Relaxed structures from a DFT study of these cases:
- Si2Cl6 adsorbed on a full inhibitor layer of aniline (bound by aniline → C6H6N* + ½ H2; 4.5 per nm²) on bare TiN(100)
- the reaction Si2Cl6 → Si(SiCl3)Cl2* + Cl* at a full inhibitor layer of aniline (bound by aniline → C6H6N* + ½ H2; 4.5 per nm²) on bare TiN(100)
- the reaction [C6H6N]* + Si2Cl6 → Cl* + [C6H6N]Si(SiCl3)Cl2 at a full inhibitor layer of aniline (bound by aniline → C6H6N* + ½ H2; 4.5 per nm²) on bare TiN(100)
- the reaction Si2Cl6 → SiCl3* + SiCl3* at a full inhibitor layer of aniline (bound by aniline → C6H6N* + ½ H2; 4.5 per nm²) on bare TiN(100)
- Si2Cl6 adsorbed on a full inhibitor layer of aniline (bound by aniline → C6H6N* + ½ H2; 4.5 per nm²), less one molecule per cell, on bare TiN(100)
- the reaction Si2Cl6 → Si(SiCl3)Cl2* + Cl* at a full inhibitor layer of aniline (bound by aniline → C6H6N* + ½ H2; 4.5 per nm²), less one molecule per cell, on bare TiN(100)
- the reaction [C6H5N]H* + Si2Cl6 → [C6H5N]Si(SiCl3)Cl2* + HCl at a full inhibitor layer of aniline (bound by aniline → C6H6N* + ½ H2; 4.5 per nm²), less one molecule per cell, on bare TiN(100)

They can include metastable forms and reference structures, such as a clean host or a free molecule. Learned potentials proposed many of the starting structures, and made any amorphous part.

A slab (C42Cl6H42N87Si2Ti80), relaxed in r2SCAN+rVV10 with the first 80 atoms held:
259
Lattice="13.3585 0 0 0 13.3585 0 0 0 30" pbc="T T F"
N 0 0 6
N 6.679 0 6
Ti 4.676 0.668 6
Ti 11.355 0.668 6
N 2.672 1.336 6
N 9.351 1.336 6
Ti 0.668 2.004 6
Ti 7.347 2.004 6
N 5.343 2.672 6
N 12.023 2.672 6
Ti 3.34 3.34 6
Ti 10.019 3.34 6
N 1.336 4.008 6
N 8.015 4.008 6
Ti 6.011 4.676 6
Ti 12.691 4.676 6
N 4.008 5.343 6
N 10.687 5.343 6
Ti 2.004 6.011 6
Ti 8.683 6.011 6
N 0 6.679 6
N 6.679 6.679 6
Ti 4.676 7.347 6
Ti 11.355 7.347 6
N 2.672 8.015 6
N 9.351 8.015 6
Ti 0.668 8.683 6
Ti 7.347 8.683 6
N 5.343 9.351 6
N 12.023 9.351 6
Ti 3.34 10.019 6
Ti 10.019 10.019 6
N 1.336 10.687 6
N 8.015 10.687 6
Ti 6.011 11.355 6
Ti 12.691 11.355 6
N 4.008 12.023 6
N 10.687 12.023 6
Ti 2.004 12.691 6
Ti 8.683 12.691 6
Ti 0 0 8.112
Ti 6.679 0 8.112
N 4.676 0.668 8.112
N 11.355 0.668 8.112
Ti 2.672 1.336 8.112
Ti 9.351 1.336 8.112
N 0.668 2.004 8.112
N 7.347 2.004 8.112
Ti 5.343 2.672 8.112
Ti 12.023 2.672 8.112
N 3.34 3.34 8.112
N 10.019 3.34 8.112
Ti 1.336 4.008 8.112
Ti 8.015 4.008 8.112
N 6.011 4.676 8.112
N 12.691 4.676 8.112
Ti 4.008 5.343 8.112
Ti 10.687 5.343 8.112
N 2.004 6.011 8.112
N 8.683 6.011 8.112
Ti 0 6.679 8.112
Ti 6.679 6.679 8.112
N 4.676 7.347 8.112
N 11.355 7.347 8.112
Ti 2.672 8.015 8.112
Ti 9.351 8.015 8.112
N 0.668 8.683 8.112
N 7.347 8.683 8.112
Ti 5.343 9.351 8.112
Ti 12.023 9.351 8.112
N 3.34 10.019 8.112
N 10.019 10.019 8.112
Ti 1.336 10.687 8.112
Ti 8.015 10.687 8.112
N 6.011 11.355 8.112
N 12.691 11.355 8.112
Ti 4.008 12.023 8.112
Ti 10.687 12.023 8.112
N 2.004 12.691 8.112
N 8.683 12.691 8.112
N -0.001 0.005 10.246
Ti 11.364 0.643 10.231
Ti 4.697 0.654 10.22
N 2.679 1.331 10.239
N 9.356 1.327 10.239
Ti 0.68 2.022 10.221
Ti 7.354 1.998 10.23
N 5.341 2.678 10.237
N 12.017 2.677 10.24
Ti 3.312 3.346 10.218
Ti 9.988 3.353 10.22
N 1.34 4.009 10.248
Ti 6.058 4.689 10.223
Ti 12.733 4.693 10.22
N 4.008 5.344 10.244
N 10.687 5.347 10.246
Ti 1.962 6.007 10.219
Ti 8.64 5.999 10.214
Ti 4.699 7.335 10.214
Ti 11.385 7.35 10.232
N 2.673 8.013 10.24
N 9.358 8.01 10.235
Ti 7.346 8.682 10.222
N 5.338 9.36 10.239
Ti 3.316 10.033 10.245
Ti 10.008 10.042 10.23
Ti 6.052 11.371 10.228
N 4.01 12.022 10.248
N 10.687 12.022 10.241
Ti 1.979 12.691 10.245
Ti 8.657 12.672 10.233
N 6.682 0.005 10.258
N 8.017 4 10.253
N 6.676 6.686 10.254
N 13.356 6.685 10.261
Ti 0.655 8.677 10.251
N 12.017 9.353 10.252
N 1.332 10.684 10.265
N 8.018 10.679 10.257
Ti 12.706 11.341 10.268
Ti 9.358 1.342 12.228
Ti 5.357 2.665 12.213
Ti 12.033 2.672 12.218
Ti 10.675 5.343 12.229
Ti 4 5.35 12.229
Ti 2.671 8.033 12.224
Ti 9.341 8.013 12.216
Ti 5.338 9.346 12.225
Ti 4.002 12.026 12.238
Ti 13.351 0.024 12.302
N 4.658 0.671 12.321
N 11.347 0.689 12.332
Ti 2.662 1.336 12.251
N 0.67 2.008 12.322
N 7.353 2.003 12.329
N 3.37 3.342 12.31
N 10.036 3.335 12.341
N 6.001 4.679 12.328
N 12.684 4.669 12.33
N 2.023 6.016 12.323
N 8.69 6.018 12.319
N 11.327 7.335 12.336
N 4.64 7.35 12.316
N 7.345 8.673 12.31
Ti 12.034 9.337 12.313
N 10.025 9.998 12.308
N 6.012 11.36 12.345
Ti 10.69 12.024 12.296
N 8.69 12.687 12.326
N 0.675 8.675 12.353
N 3.35 10.022 12.393
Ti 1.337 10.716 12.375
N 12.689 11.367 12.382
N 2.015 12.703 12.372
Ti 1.376 3.989 12.513
Ti 8.041 4.005 12.524
Ti 13.337 6.634 12.527
Ti 6.641 6.673 12.499
Ti 8.035 10.651 12.543
Ti 6.669 13.343 12.523
H 3.333 2.004 14.237
H 9.464 8.144 14.356
N 6.652 0.19 14.496
H 9.541 1.864 14.524
N 1.457 3.918 14.468
N 8.029 4.088 14.482
N 13.288 6.632 14.498
N 6.521 6.854 14.466
H 1.984 8.508 14.464
N 8.094 10.511 14.494
H 11.683 4.46 14.61
H 4.979 4.647 14.585
H 5.339 11.227 14.579
H 7.159 1.03 14.768
H 7.594 4.967 14.759
H 0.463 7.443 14.798
H 7.111 7.632 14.759
N 1.156 11.042 14.783
H 1.654 11.935 14.796
Cl 10.712 12.054 14.822
H 0.954 4.701 14.877
H 7.746 11.388 14.877
Cl 13.301 0.249 14.964
Cl 12.167 9.411 14.951
C 2.761 1.985 15.163
C 9.111 8.446 15.339
Si 12.79 11.471 15.331
C 1.841 3.021 15.425
C 9.144 2.179 15.488
C 5.057 5.205 15.515
C 2.168 8.877 15.468
C 8.464 9.681 15.526
C 5.482 11.694 15.546
C 8.377 3.356 15.581
C 11.866 4.952 15.562
C 12.685 6.094 15.612
C 5.841 6.375 15.56
C 6.169 12.923 15.618
C 1.807 10.188 15.756
H 3.871 0.32 15.919
C 3.145 1.089 16.151
H 9.937 6.666 16.193
H 2.944 7.019 16.221
C 9.439 7.608 16.393
H 10.152 0.607 16.501
C 2.677 8.043 16.455
C 9.533 1.481 16.619
H 3.944 3.753 16.62
H 4.635 10.051 16.599
C 1.349 3.121 16.745
H 10.773 3.495 16.665
C 11.356 4.398 16.726
C 4.498 4.679 16.673
C 5.093 11.027 16.694
C 5.982 7.016 16.809
C 6.373 0.12 16.898
C 8.004 3.777 16.878
C 12.923 6.663 16.881
H 0.176 7.551 16.944
H 6.564 7.928 16.864
C 8.212 10.048 16.865
H 6.866 1.081 16.978
H 0.658 3.921 16.985
H 7.423 4.686 16.984
C 2.038 10.678 17.038
H 7.758 11.011 17.059
H 1.864 11.728 17.242
C 2.644 1.202 17.439
C 1.748 2.233 17.725
C 9.153 7.985 17.699
Si 12.376 11.457 17.725
C 2.8 8.515 17.759
C 9.161 1.912 17.887
C 4.677 5.304 17.901
C 8.551 9.22 17.921
C 8.39 3.067 18.001
C 11.607 4.965 17.969
C 12.392 6.112 18.033
C 5.425 6.479 17.955
C 2.495 9.836 18.042
C 5.317 11.579 17.951
C 5.951 12.816 18.038
H 2.965 0.512 18.21
Cl 10.461 12.034 18.151
H 9.416 7.333 18.522
H 3.15 7.85 18.536
Cl 12.521 9.595 18.549
H 1.353 2.346 18.728
H 9.476 1.361 18.764
H 4.248 4.873 18.798
H 5.021 11.045 18.846
Cl 0.143 12.765 18.837
H 11.199 4.513 18.864
H 5.58 6.987 18.901
H 8.348 9.553 18.933
H 8.09 3.429 18.979
H 12.598 6.584 18.988
H 2.612 10.226 19.047
H 6.13 13.271 19.006

A slab (C42Cl6H42N87Si2Ti80), relaxed in r2SCAN+rVV10 with the first 80 atoms held:
259
Lattice="13.3585 0 0 0 13.3585 0 0 0 30" pbc="T T F"
N 0 0 6
N 6.679 0 6
Ti 4.676 0.668 6
Ti 11.355 0.668 6
N 2.672 1.336 6
N 9.351 1.336 6
Ti 0.668 2.004 6
Ti 7.347 2.004 6
N 5.343 2.672 6
N 12.023 2.672 6
Ti 3.34 3.34 6
Ti 10.019 3.34 6
N 1.336 4.008 6
N 8.015 4.008 6
Ti 6.011 4.676 6
Ti 12.691 4.676 6
N 4.008 5.343 6
N 10.687 5.343 6
Ti 2.004 6.011 6
Ti 8.683 6.011 6
N 0 6.679 6
N 6.679 6.679 6
Ti 4.676 7.347 6
Ti 11.355 7.347 6
N 2.672 8.015 6
N 9.351 8.015 6
Ti 0.668 8.683 6
Ti 7.347 8.683 6
N 5.343 9.351 6
N 12.023 9.351 6
Ti 3.34 10.019 6
Ti 10.019 10.019 6
N 1.336 10.687 6
N 8.015 10.687 6
Ti 6.011 11.355 6
Ti 12.691 11.355 6
N 4.008 12.023 6
N 10.687 12.023 6
Ti 2.004 12.691 6
Ti 8.683 12.691 6
Ti 0 0 8.112
Ti 6.679 0 8.112
N 4.676 0.668 8.112
N 11.355 0.668 8.112
Ti 2.672 1.336 8.112
Ti 9.351 1.336 8.112
N 0.668 2.004 8.112
N 7.347 2.004 8.112
Ti 5.343 2.672 8.112
Ti 12.023 2.672 8.112
N 3.34 3.34 8.112
N 10.019 3.34 8.112
Ti 1.336 4.008 8.112
Ti 8.015 4.008 8.112
N 6.011 4.676 8.112
N 12.691 4.676 8.112
Ti 4.008 5.343 8.112
Ti 10.687 5.343 8.112
N 2.004 6.011 8.112
N 8.683 6.011 8.112
Ti 0 6.679 8.112
Ti 6.679 6.679 8.112
N 4.676 7.347 8.112
N 11.355 7.347 8.112
Ti 2.672 8.015 8.112
Ti 9.351 8.015 8.112
N 0.668 8.683 8.112
N 7.347 8.683 8.112
Ti 5.343 9.351 8.112
Ti 12.023 9.351 8.112
N 3.34 10.019 8.112
N 10.019 10.019 8.112
Ti 1.336 10.687 8.112
Ti 8.015 10.687 8.112
N 6.011 11.355 8.112
N 12.691 11.355 8.112
Ti 4.008 12.023 8.112
Ti 10.687 12.023 8.112
N 2.004 12.691 8.112
N 8.683 12.691 8.112
N 13.351 0.004 10.243
Ti 11.34 0.642 10.229
Ti 4.695 0.654 10.23
N 2.678 1.328 10.234
Ti 0.683 2.027 10.216
N 5.342 2.676 10.244
N 12.015 2.678 10.235
Ti 9.981 3.345 10.23
Ti 3.315 3.351 10.222
N 1.34 4.009 10.25
Ti 6.054 4.682 10.23
Ti 12.732 4.699 10.218
N 4.008 5.343 10.248
N 10.686 5.349 10.245
Ti 1.962 6.002 10.223
Ti 8.641 5.999 10.222
Ti 4.709 7.324 10.217
Ti 11.393 7.364 10.226
N 2.674 8.009 10.248
N 9.36 8.009 10.24
Ti 0.651 8.69 10.242
Ti 7.354 8.684 10.22
N 5.341 9.356 10.24
Ti 3.316 10.032 10.219
Ti 10.014 10.043 10.227
Ti 12.709 11.327 10.228
Ti 6.053 11.371 10.226
N 4.011 12.022 10.242
N 10.686 12.023 10.239
Ti 1.979 12.679 10.223
Ti 8.654 12.687 10.238
N 6.679 0.006 10.261
N 9.352 1.329 10.253
Ti 7.361 1.993 10.25
N 8.013 3.999 10.262
N 0.001 6.691 10.262
N 6.68 6.682 10.257
N 12.017 9.355 10.269
N 1.337 10.681 10.256
N 8.022 10.682 10.252
Ti 2.65 1.341 12.246
Ti 5.348 2.659 12.229
Ti 12.037 2.668 12.211
Ti 10.676 5.339 12.221
Ti 4.005 5.353 12.248
Ti 2.675 8.024 12.227
Ti 9.344 8.017 12.225
Ti 5.356 9.342 12.22
Ti 3.994 12.027 12.236
Ti 13.345 0.009 12.283
N 4.652 0.667 12.336
N 11.354 0.684 12.286
Ti 9.363 1.352 12.31
N 0.664 2.004 12.311
N 3.364 3.338 12.317
N 10.042 3.348 12.341
N 5.999 4.669 12.344
N 12.688 4.678 12.315
N 2.016 6.016 12.334
N 8.698 6.021 12.339
N 4.645 7.347 12.311
N 11.33 7.342 12.316
N 7.358 8.687 12.308
N 3.367 10 12.326
N 10.019 10.011 12.295
N 6.01 11.348 12.326
N 12.693 11.373 12.293
Ti 10.679 12.019 12.315
N 2.004 12.712 12.321
N 8.686 12.683 12.323
N 7.34 1.995 12.359
N 0.684 8.686 12.358
Ti 12.038 9.369 12.446
Ti 1.369 3.991 12.506
Ti 13.332 6.642 12.548
Ti 6.644 6.685 12.534
Ti 1.376 10.711 12.536
Ti 8.011 4.005 12.556
Ti 8.047 10.664 12.561
Ti 6.654 13.324 12.55
H 3.174 1.847 14.243
H 9.581 8.324 14.414
N 1.416 3.886 14.468
N 8.113 4.077 14.507
H 11.806 4.317 14.453
H 4.55 5.025 14.522
N 13.171 6.639 14.508
N 6.445 6.955 14.453
N 8.117 10.594 14.51
N 1.565 11.025 14.459
H 5.024 11.102 14.48
N 6.58 13.315 14.521
H 5.861 2.602 14.665
H 2.127 8.428 14.673
H 1.447 12.009 14.677
H 8.944 4.6 14.777
H 0.171 7.539 14.832
H 7.17 7.586 14.794
Cl 11.984 9.587 14.761
Cl 12.93 0.266 14.904
H 7.154 0.724 14.868
H 0.989 4.706 14.895
H 7.712 11.461 14.861
Si 10.941 12.687 14.916
Cl 9.714 1.192 14.961
C 2.52 1.812 15.116
C 1.7 2.926 15.4
C 11.795 4.826 15.41
C 4.58 5.689 15.387
C 9.081 8.523 15.36
C 12.483 6.051 15.546
C 5.558 6.693 15.466
C 8.395 9.735 15.547
C 5.168 11.544 15.461
C 6.216 3.016 15.608
C 7.389 3.785 15.637
C 1.927 8.935 15.615
C 1.62 10.302 15.616
C 5.968 12.697 15.594
H 3.409 13.349 15.819
C 2.766 0.828 16.067
H 9.854 6.728 16.21
H 10.718 3.249 16.371
H 3.142 4.517 16.438
C 9.306 7.641 16.403
H 4.074 9.994 16.446
C 11.212 4.203 16.506
C 3.829 5.346 16.501
C 4.64 10.907 16.574
H 4.596 2.178 16.715
C 1.217 3.039 16.722
C 5.653 7.408 16.678
H 6.36 8.223 16.738
C 5.505 2.757 16.768
C 12.481 6.648 16.826
H 2.195 7.163 16.753
C 1.981 8.219 16.793
C 7.81 4.271 16.891
H 8.699 4.886 16.936
H 12.94 7.62 16.948
C 7.992 10.036 16.864
C 1.371 10.916 16.856
H 1.113 11.968 16.873
C 6.185 13.177 16.899
H 6.821 0.682 17.031
H 0.615 3.903 16.984
H 7.472 10.966 17.048
Si 10.935 12.38 17.327
C 2.261 0.953 17.353
C 1.513 2.085 17.675
C 4.005 5.999 17.713
C 8.88 7.949 17.689
C 11.273 4.78 17.77
C 4.906 7.057 17.783
C 11.904 6.014 17.912
C 8.241 9.165 17.91
C 4.842 11.418 17.852
C 5.946 3.227 17.997
C 7.106 3.992 18.047
C 1.757 8.842 18.018
C 1.447 10.198 18.035
Cl 11.331 10.49 17.972
C 5.616 12.564 18.001
H 2.476 0.195 18.096
Cl 12.324 0.246 18.22
Cl 9.156 12.972 18.161
H 9.063 7.259 18.504
H 10.827 4.279 18.62
H 3.431 5.695 18.58
H 1.142 2.218 18.685
H 5.034 7.611 18.707
H 4.41 10.918 18.71
H 5.378 3.017 18.894
H 11.938 6.501 18.881
H 1.807 8.27 18.937
H 7.921 9.441 18.909
H 7.459 4.392 18.991
H 1.244 10.701 18.974
H 5.803 12.976 18.987

A slab (C42Cl6H42N87Si2Ti80), relaxed in r2SCAN+rVV10 with the first 80 atoms held:
259
Lattice="13.3585 0 0 0 13.3585 0 0 0 30" pbc="T T F"
N 0 0 6
N 6.679 0 6
Ti 4.676 0.668 6
Ti 11.355 0.668 6
N 2.672 1.336 6
N 9.351 1.336 6
Ti 0.668 2.004 6
Ti 7.347 2.004 6
N 5.343 2.672 6
N 12.023 2.672 6
Ti 3.34 3.34 6
Ti 10.019 3.34 6
N 1.336 4.008 6
N 8.015 4.008 6
Ti 6.011 4.676 6
Ti 12.691 4.676 6
N 4.008 5.343 6
N 10.687 5.343 6
Ti 2.004 6.011 6
Ti 8.683 6.011 6
N 0 6.679 6
N 6.679 6.679 6
Ti 4.676 7.347 6
Ti 11.355 7.347 6
N 2.672 8.015 6
N 9.351 8.015 6
Ti 0.668 8.683 6
Ti 7.347 8.683 6
N 5.343 9.351 6
N 12.023 9.351 6
Ti 3.34 10.019 6
Ti 10.019 10.019 6
N 1.336 10.687 6
N 8.015 10.687 6
Ti 6.011 11.355 6
Ti 12.691 11.355 6
N 4.008 12.023 6
N 10.687 12.023 6
Ti 2.004 12.691 6
Ti 8.683 12.691 6
Ti 0 0 8.112
Ti 6.679 0 8.112
N 4.676 0.668 8.112
N 11.355 0.668 8.112
Ti 2.672 1.336 8.112
Ti 9.351 1.336 8.112
N 0.668 2.004 8.112
N 7.347 2.004 8.112
Ti 5.343 2.672 8.112
Ti 12.023 2.672 8.112
N 3.34 3.34 8.112
N 10.019 3.34 8.112
Ti 1.336 4.008 8.112
Ti 8.015 4.008 8.112
N 6.011 4.676 8.112
N 12.691 4.676 8.112
Ti 4.008 5.343 8.112
Ti 10.687 5.343 8.112
N 2.004 6.011 8.112
N 8.683 6.011 8.112
Ti 0 6.679 8.112
Ti 6.679 6.679 8.112
N 4.676 7.347 8.112
N 11.355 7.347 8.112
Ti 2.672 8.015 8.112
Ti 9.351 8.015 8.112
N 0.668 8.683 8.112
N 7.347 8.683 8.112
Ti 5.343 9.351 8.112
Ti 12.023 9.351 8.112
N 3.34 10.019 8.112
N 10.019 10.019 8.112
Ti 1.336 10.687 8.112
Ti 8.015 10.687 8.112
N 6.011 11.355 8.112
N 12.691 11.355 8.112
Ti 4.008 12.023 8.112
Ti 10.687 12.023 8.112
N 2.004 12.691 8.112
N 8.683 12.691 8.112
N 13.352 0.002 10.241
Ti 11.34 0.644 10.223
Ti 4.692 0.652 10.223
N 2.676 1.326 10.232
Ti 0.681 2.024 10.211
Ti 7.359 1.991 10.242
N 5.342 2.674 10.245
N 12.014 2.679 10.235
Ti 3.317 3.348 10.218
Ti 9.977 3.348 10.231
N 1.339 4.01 10.245
Ti 6.057 4.678 10.227
Ti 12.729 4.701 10.218
N 4.012 5.34 10.239
N 10.684 5.351 10.249
Ti 1.966 6.002 10.22
Ti 8.639 6.005 10.225
Ti 4.715 7.324 10.215
Ti 11.387 7.365 10.231
N 2.676 8.01 10.245
N 9.359 8.01 10.242
Ti 0.652 8.691 10.243
Ti 7.356 8.684 10.221
N 5.341 9.358 10.239
Ti 3.313 10.034 10.217
Ti 10.013 10.039 10.229
Ti 12.711 11.327 10.229
Ti 6.052 11.372 10.222
N 4.011 12.021 10.241
N 10.687 12.021 10.238
Ti 1.979 12.673 10.223
Ti 8.658 12.685 10.234
N 6.68 0.005 10.256
N 9.352 1.331 10.251
N 8.014 4.001 10.262
N 0 6.693 10.261
N 6.682 6.681 10.255
N 12.017 9.354 10.271
N 1.336 10.679 10.259
N 8.021 10.682 10.252
Ti 2.65 1.347 12.241
Ti 5.349 2.646 12.233
Ti 12.039 2.668 12.209
Ti 4.014 5.331 12.235
Ti 10.673 5.344 12.226
Ti 2.677 8.025 12.218
Ti 9.336 8.021 12.238
Ti 5.36 9.349 12.217
Ti 3.991 12.028 12.236
Ti 13.348 0.005 12.281
N 4.646 0.666 12.323
N 11.353 0.686 12.275
Ti 9.36 1.356 12.307
N 0.663 2.001 12.304
N 7.335 1.992 12.338
N 3.364 3.332 12.314
N 5.999 4.663 12.344
N 12.688 4.679 12.321
N 2.022 6.016 12.322
N 8.686 6.028 12.349
N 11.33 7.342 12.322
N 4.66 7.357 12.3
N 7.35 8.686 12.314
N 3.368 10 12.33
N 10.017 10.015 12.303
N 6.009 11.353 12.329
N 12.697 11.372 12.296
Ti 10.675 12.017 12.315
N 2.004 12.706 12.326
N 8.688 12.682 12.323
N 10.036 3.353 12.351
N 0.694 8.688 12.369
Ti 12.04 9.37 12.443
Ti 1.367 3.989 12.495
Ti 13.339 6.644 12.539
Ti 6.66 13.33 12.535
Ti 7.998 4.012 12.567
Ti 6.635 6.694 12.559
Ti 1.376 10.694 12.589
Ti 8.04 10.668 12.571
H 3.743 6.322 14.237
H 3.165 1.806 14.264
N 1.423 3.878 14.447
H 9.685 8.406 14.362
N 6.571 0.057 14.491
N 8.117 3.934 14.524
H 11.95 4.3 14.483
N 13.218 6.667 14.508
N 6.433 6.782 14.492
N 8.063 10.552 14.521
N 1.557 11.025 14.504
H 5.071 11.163 14.516
H 5.454 3.531 14.631
H 1.485 12.034 14.597
H 7.096 0.871 14.807
H 9.084 4.091 14.807
H 0.957 4.69 14.844
H 0.169 7.592 14.811
Cl 12.007 9.6 14.765
Cl 12.93 0.31 14.883
Cl 9.729 1.198 14.943
H 7.329 7.034 14.913
H 7.614 11.38 14.909
Si 10.953 12.697 14.897
C 2.549 1.84 15.164
C 4.166 6.213 15.231
H 2.139 8.48 15.182
C 9.123 8.497 15.29
C 1.753 2.977 15.42
C 11.945 4.802 15.444
C 5.518 6.52 15.482
C 8.342 9.644 15.516
C 5.182 11.655 15.477
C 5.978 3.411 15.578
C 7.363 3.651 15.641
C 12.586 6.053 15.565
C 5.954 12.83 15.575
C 1.566 10.48 15.765
H 3.438 0.047 15.927
H 2.267 5.675 16.029
C 1.88 9.137 16.009
H 10.051 6.747 16.095
C 2.815 0.904 16.153
C 3.303 5.879 16.262
C 9.424 7.605 16.308
H 11.017 3.154 16.432
H 4.097 10.134 16.518
C 11.432 4.147 16.555
C 4.647 11.06 16.611
H 4.178 3.027 16.654
C 1.317 3.162 16.749
C 5.246 3.162 16.726
H 1.028 12.337 16.702
C 5.922 6.533 16.83
C 12.603 6.643 16.848
C 7.874 9.847 16.831
C 6.124 0.031 16.854
H 6.722 0.927 16.948
C 7.967 3.599 16.913
C 1.283 11.3 16.873
H 9.028 3.797 16.99
H 0.736 4.044 16.992
H 13.039 7.628 16.961
H 7.275 10.723 17.044
H 6.952 6.774 17.053
C 1.928 8.659 17.31
Si 10.888 12.396 17.295
C 2.337 1.087 17.443
H 2.191 7.628 17.482
C 3.739 5.846 17.577
C 8.967 7.835 17.599
C 1.609 2.238 17.735
C 11.486 4.731 17.815
C 8.191 8.965 17.848
C 12.068 5.99 17.944
C 5.056 6.201 17.851
C 4.821 11.634 17.866
C 5.861 3.113 17.972
Cl 11.293 10.52 17.972
C 5.559 12.809 17.973
Cl 9.04 12.91 18.015
C 7.231 3.331 18.054
Cl 12.195 0.344 18.209
H 2.555 0.354 18.209
C 1.331 10.814 18.164
H 3.058 5.563 18.372
H 9.217 7.144 18.395
C 1.656 9.483 18.396
H 1.255 2.415 18.744
H 11.091 4.209 18.679
H 4.39 11.162 18.74
H 7.829 9.167 18.849
H 5.272 2.916 18.859
H 5.422 6.195 18.871
H 12.106 6.477 18.913
H 5.711 13.275 18.941
H 7.735 3.3 19.014
H 1.097 11.478 18.989
H 1.699 9.088 19.405
